Task: estimate the r²SCAN+rVV10 result for a surface Ru atom (bonded to H and 9 Ru, and to Si of the adsorbate; 0.1 Å above the adsorbate-free surface's top heavy atom; one of 2 alike) beside reacted SiH2(NMe2)2 (split into C4H13N2Si (on Ru) and H (on Ru)) on adsorbate-free Ru (0001) facet (adsorbed at an areal density of 0.99/nm²) (remark: other products may be lower).
Answer: ruthenium–hydrogen bond length 1.81 Å, length of the shortest ruthenium–ruthenium bond 2.63 Å, largest bonded Ru–Ru distance 2.80 Å and d(Ru–Si_ads) 2.33 Å